DFT results

* RbAgCO3 (Ibca, #73): r²SCAN net magnetic moment 0.00 μB per atom
* HfTa2N (P4/nmm, #129): DFT-LDA net magnetic moment 0.00 μB per atom
* Nb48FeSi15 (P1, #1): r²SCAN (remark: the magnetic order is undecided) net magnetic moment 0.00 μB per atom
* VGa15Bi8P8 (C2, #5): r2SCAN+rVV10 net magnetic moment 0.00 μB per atom
* KRuO4 (I41/a, #88): HSE net magnetic moment 0.00 μB per atom
* Tl24Hg7BeBr40 (I-4m2): HSEsol net magnetic moment 0.00 μB per atom
* Al4SiC4 (P63mc): r2SCAN+rVV10 net magnetic moment 0.00 μB per atom
* La2Ni3Rh (R-3m, #166): r²SCAN net magnetic moment 0.00 μB per atom
* Hf4GeSi7 (P-1): r²SCAN net magnetic moment 0.00 μB per atom
* ZnAl10O16 (Cm, #8): r²SCAN net magnetic moment 0.00 μB per atom
* Sr3MgSn3 (Pmmn, #59): r²SCAN net magnetic moment 0.00 μB per atom
* Ca32Ti7MoN32 (P1, #1): GGA-PBEsol (remark: the magnetic order is undecided) net magnetic moment 0.02 μB per atom
* Sr7Al12HfO24Se2 (Cm): r²SCAN net magnetic moment 0.00 μB per atom
* CuAlTe2 (I-42d, #122): r2SCAN+rVV10 net magnetic moment 0.00 μB per atom
* Nb2Ge (Pnma, #62): r²SCAN net magnetic moment 0.00 μB per atom
* Ba16RhZr7O32 (P4/mmm, #123): r2SCAN0 (remark: the magnetic order is undecided) net magnetic moment 0.02 μB per atom
* SrPt2 (Fd-3m, #227): r²SCAN net magnetic moment 0.00 μB per atom
* Sm3SbO7 (Cmcm): GGA-PBEsol (remark: 4f moments left out) net magnetic moment 0.00 μB per atom
* ScAuZn (Cmcm): r²SCAN net magnetic moment 0.00 μB per atom
* Mg15MnS16 (Im-3m, #229): r2SCANh (remark: the magnetic order is undecided) net magnetic moment 0.16 μB per atom
* Ni8Ir2Ge (C2/m): r²SCAN net magnetic moment 0.42 μB per atom
* Li2CuSn (F-43m, #216): r2SCAN+rVV10 net magnetic moment 0.00 μB per atom
* NaTbSi2O6 (P-1, #2): r2SCAN+rVV10 (remark: 4f moments left out) net magnetic moment 0.00 μB per atom
* Hg3(AsO4)(BO3) (Pna21, #33): r²SCAN net magnetic moment 0.00 μB per atom